DFT results

We ran DFT-LDA on the Er(Y) defect in yttrium hexaboride (YB6) (Pm-3m) (25% Er) and found that its net spin magnetic moment per cell is 2.115 Bohr magnetons and its largest atomic spin magnetic moment is 2.253 Bohr magnetons.
We ran r2SCAN+D3(BJ) on the S(Mo)^{×} defect (next to 6 Se) in MoSSe (P-6m2) (24-atom cell) (remark: doubtful: the moment doesn't fit the electron count, so bands are partly filled on this k-mesh) and found that its net spin magnetic moment per cell is 0.625 Bohr magnetons and its largest atomic spin magnetic moment is 0.272 Bohr magnetons.
When the V(Ti)^{×} defect in lithium metatitanate (Li2TiO3) (Immm) (30-atom cell) is calculated with DFT (PBE), the net spin magnetic moment per cell is 4 Bohr magnetons and the largest atomic spin magnetic moment is 0.309 Bohr magnetons.
We ran r2SCAN+D3(BJ) on Te substituting for I (site 2 of 2) in beta-BiI (C2/m) (1 in 12) (remark: doubtful: the moment doesn't fit the electron count, so bands are partly filled on this k-mesh) and found that its net spin magnetic moment per cell is 0.500 Bohr magnetons and its largest atomic spin magnetic moment is 0.173 Bohr magnetons.
We ran DFT (PBE) on B substituting for Si in GeSiN2O (Cm) (1 in 6) and found that its net spin magnetic moment per cell is 1 Bohr magnetons and its largest atomic spin magnetic moment is 0.217 Bohr magnetons.
When the Mg(Ti) defect (site 3 of 3) in Ti3NiO6 (R3) (1 in 12) is calculated with DFT (PBE), the net spin magnetic moment per cell is 2 Bohr magnetons and the largest atomic spin magnetic moment is 1.105 Bohr magnetons.
When the V(Ge)^{×} defect (site 2 of 2) in SnGe2SiO8 (P2) (24-atom cell) is calculated with mBJ, the net spin magnetic moment per cell is 4 Bohr magnetons and the largest atomic spin magnetic moment is 0.786 Bohr magnetons.
We ran DFT (PBE) on the Al(Ge) defect in GeSiO4 (P2_12_12) (1 in 4) (remark: doubtful: the moment doesn't fit the electron count, so bands are partly filled on this k-mesh) and found that its net spin magnetic moment per cell is 0.874 Bohr magnetons and its largest atomic spin magnetic moment is 0.079 Bohr magnetons.
We ran HSE06+D3(BJ) on the C(N) defect (next to 4 Si) in GeSi5N8 (R-3m) (1 in 16) (remark: doubtful) and found that its net spin magnetic moment per cell is 1 Bohr magnetons.
We ran PBE+D3(BJ) on a neutral Cl interstitial in rock-salt CsCl (Fm-3m) (32-atom cell) and found that its net spin magnetic moment per cell is 1 Bohr magnetons and its largest atomic spin magnetic moment is 0.324 Bohr magnetons.
When the Sb(Si) defect (site 3 of 3) in Ge3Si3N8 (Pm) (1 in 6) is calculated with revPBE+D3(BJ) (remark: doubtful), the net spin magnetic moment per cell is 0.500 Bohr magnetons and the largest atomic spin magnetic moment is 0.235 Bohr magnetons.
When the V(C)^{×} defect (site 3 of 6) in PbSi5C6 (P3m1) (36-atom cell) is calculated with r2SCAN meta-GGA (remark: doubtful: the moment doesn't fit the electron count, so bands are partly filled on this k-mesh), the net spin magnetic moment per cell is 0.642 Bohr magnetons and the largest atomic spin magnetic moment is 0.073 Bohr magnetons.